face-centered cubic Rh(100) grown on cubic FeSi(100) by r2SCAN+rVV10 -> d_min (film–substrate) 2.19 Å, dipole-induced potential shift at the interface 0.510 eV
cubic KMgF₃(110) grown on cubic Si(110), coincidence cell 4 by r2SCAN+rVV10 -> separation work 0.979 J/m², d_min (film–substrate) 1.82 Å, dipole-induced potential shift at the interface -1.49 eV
face-centered cubic Au(111) grown on orthorhombic Rb₂S₃(110) by r2SCAN+rVV10 -> d_min (film–substrate) 2.50 Å, dipole-induced potential shift at the interface 1.98 eV
HfSeS/BiITe van der Waals heterostructure by r2SCAN+rVV10 with HSE06 band edges (remark: this method failed a lab check: barrier for holes) -> ΔEv (bottom layer relative to the top layer) 0.335 eV
trigonal Ta₂C(011̄1) grown on cubic NbO(100) by r2SCAN+rVV10 -> separation work 4.32 J/m², d_min (film–substrate) 2.25 Å, junction contact potential 1.09 eV
Zn0.1875Cd0.8125S/In0.1875Al0.8125As on InP(110) by HSE06 with spin–orbit coupling -> ΔEv (first layer relative to the second layer) -1.15 eV, calculated energy gap of the first layer 2.09 eV, calculated energy gap of the second layer 1.78 eV
cubic TaC(100) grown on cubic InAs(100) by r2SCAN+rVV10 (remark: this method failed a lab check: work of separation) -> separation work 1.15 J/m²
hexagonal Re(101̄0)/cubic PbSe(100) Schottky contact by r2SCAN+rVV10 with HSE06 band edges (remark: this method failed a lab check: a barrier's change between two metals on one substrate) -> p-type SBH 0.319 eV